Computed values

Sb2P5O16 [Pc] by DFT-r2SCAN → electron occupation of the 5s subshell per antimony atom 1.5, normalized first moment of the occupied Sb 5s projected density of states about the VBM -6.74 eV, electron occupation of the 5p subshell per antimony atom 1.3, normalized first moment of the occupied Sb 5p projected density of states about the VBM -6.41 eV, electron occupation of the 3p subshell per phosphorus atom 1.1, normalized first moment of the occupied P 3p projected density of states about the VBM -6.98 eV
KInVCl6 [P-31c] by DFT-HSE06 → calculated smallest direct band-gap energy E_g,dir 2.99 eV
C5H3CdN5O2 [P2_1/c] by r²SCAN+rVV10 → C11 20.2 GPa, C12 16.1 GPa, C13 6.5 GPa, C22 37.8 GPa, C23 17.9 GPa, C33 29.1 GPa
CaAg4Ge2 [Cmmm] by DFT-r2SCAN (remark: metallic, and in good metals electrons carry most of the heat) → bulk modulus divided by modulus of rigidity 2.83, longitudinal speed of sound 3.91 km/s, shear wave velocity 1.92 km/s, mean sound speed 2.15 km/s, Debye temperature T_D 238 K, theoretical minimum κ_L 0.59 W m⁻¹ K⁻¹
MnAl2Ge [Cmcm] by DFT-r2SCAN → average volume per atom 14.9 Å3/atom
ZrWMo14 [Cmmm] by DFT-r2SCAN → interband ε_2 at 3 eV 23, interband ε_2 at 5 eV 18
KFe(HPO3)2 [P6_3mc] by r²SCAN+U → bulk modulus divided by modulus of rigidity 1.81, longitudinal speed of sound 5.86 km/s, shear wave velocity 3.31 km/s, mean sound speed 3.68 km/s, Debye temperature T_D 471 K, theoretical minimum κ_L 1.3 W m⁻¹ K⁻¹
FrTi2Br7 [P21/m] by r²SCAN+U+rVV10 shifted to the HSE06 gap → principal refractive index at 589 nm (29° from a) 1.97, refractive index at 589 nm at 31° to the c axis 2.11, refractive index n_b at 589 nm 2.11
Sc4ZrIn3 [I4/mmm] by DFT-r2SCAN → R at λ = 450 nm 44 %, R at λ = 550 nm 53 %, R at λ = 633 nm 54 %, R at λ = 650 nm 53 %
AgAlCr4Te8 [F-43m] by r²SCAN+rVV10 → normalized first moment of the occupied Te 5s projected density of states about the VBM -11.41 eV, electron occupation of the 5p subshell per tellurium atom 4.5, normalized first moment of the occupied Te 5p projected density of states about the VBM -2.96 eV
NaCu2UBr8 [P-1] by r²SCAN+U → d_NN(Cu–Br) 2.38 Å, d_NN(U–Br) 2.73 Å, d_NN(Na–Br) 2.90 Å
YPTe [Pnma] by DFT-r2SCAN → color coordinate L* 71, a* 0.00, b* coordinate in CIELAB colour space -2, C* value in CIELAB color space 2
CaCo4(TeO3)4Cl2 [C2/c] by r²SCAN+U+rVV10 shifted to the HSE06 gap → n(0) 2.01, ε_∞ 4.02, RI at 589 nm 2.06, long-wavelength Δn 0.109, double refraction for 589 nm light 0.124, V_d 24
Tl2GeOS2 [P-1] by r²SCAN+rVV10 → electron density-of-states effective mass 1.6 mₑ, N_C (300 K) 5.1e+19 cm^-3, energy separation between the two lowest conduction bands 0.14 eV, effective mass of holes 1.1 mₑ, hole DOS effective mass 1.2 mₑ, effective density of states at the valence band edge at 300 K 3.4e+19 cm^-3
KCuScF6 [C2] by r²SCAN+U → magnetic moment per atom 0.11 μB/atom
Au6In2Ga [P-3m1] by DFT-r2SCAN → interband ε_2 at 0.5 eV 45, interband ε_2 at 0.75 eV 47, interband ε_2 at 1 eV 42, interband ε_2 at 1.25 eV 32, interband ε_2 at 1.5 eV 24, interband ε_2 at 2 eV 11